| compound | system | theory | remark | effective formation energy (against the bulk, stoichiometric crystal at 300 °C) [eV] |
|---|---|---|---|---|
| Si_ad on Pd-terminated Pd2Si(11-20) (Fe2P prototype) | without reconstruction, thermodynamically most stable termination | RPBE | not checked against measurements; this ideal face wouldn't be stable in equilibrium; the crystal distorts easily, so it may depend on the cell | 0.22 |
| Si adatom on the C49-type TiSi2(110) surface terminated by Si atoms | surface reconstructed within the as-cleaved cell, lowest-energy structure found | RPBE | not checked against measurements; its lowest form is Si vacancy plus 2 × Si adatom; may depend on the cell's size; uses lower magnetic states in which it wasn't relaxed; this form of the face wouldn't be stable in equilibrium | -0.03 |
| the Pd vacancy on Si-terminated MnP-type PdSi(011) | ideal cut, lowest-energy termination | DFT-r2SCAN | not checked against measurements; its lowest form is Si vacancy plus Si on Pd's site; this ideal face wouldn't be stable in equilibrium | 0.24 |